{"formula": "a-Al2O3 (7.2 OH/nm²)", "case": "surface Al atom (bonded to 5 O, and to O of the adsorbate; 1.9 Å below the adsorbate-free surface's top heavy atom) beside intact adsorbed benzaldehyde, surface coverage 0.90 nm⁻²", "xc": "HSE06 ΔSCF on r²SCAN+rVV10 geometries", "remark": "its lab check passed, but had no case like this; one small patch, and a learned potential made the glass; the surface is metastable, as it has a lower form", "ΔEB(Al 2p3/2) relative to the substrate line [eV]": 0.81}